Crystal, Symmetry, Case, Theory, N(E) within ~0.2 eV of EF [states/eV per atom]
MgPd₆Zn₅ intermetallic, #65, "(010) surface, thickness t = 6.1 Å", PBEsol, 0.428
AgCu₂Al intermetallic, #99, "(110) surface, thickness t = 10.9 Å", r²SCAN, 0.329